Calculations on interstitial O in bixbyite yttrium oxide (charge -1, spin 1/2, about C1 symmetry, nucleus: Y with 7 O at 2.26 to 2.38 Å, 2.26 Å from the atom with the most spin, mean of 2 alike) with PBEsol on HSE06 geometries (remark: this charge is never the stable one; the isotropic part lacks core polarization) yield an isotropic hyperfine constant a of yttrium-89 of 5.34 MHz and an anisotropic ⁸⁹Y hyperfine parameter b (A∥ = a + 2b) of -0.71 MHz.